Calculated properties

Zr2WSi6 (C222)
functional: PET-OMat-S (machine-learned potential)
remark: without LO-TO splitting
top zone-centre optical mode: 386 cm⁻¹

YNiHgGe2 (I-4m2), +1.5% biaxial strain in the (001) plane
functional: r2SCAN
computed VBM–CBM gap: 0.00 eV

Ba2MgIn3 (Cm)
functional: HISS+SOC
computed VBM–CBM gap: 0.00 eV

Ag2CuAl (Pmmm)
functional: PBEsol
E_form: -0.04 eV atom⁻¹

ordered Mg0.5Zn0.5Hf0.5Ti0.5N2 (P2/m)
functional: TPSS
computed VBM–CBM gap: 0.83 eV

LiGeF3 (R3m)
functional: RPA@r²SCAN
E_form: -2.52 eV atom⁻¹

LiZnPSe4 (I-4), on the lattice of LiZnPS4
functional: r2SCAN
computed VBM–CBM gap: 1.70 eV

Zr2PtNiGe2 (R3m)
functional: LDA
cell volume per atom: 17.5 Å³/atom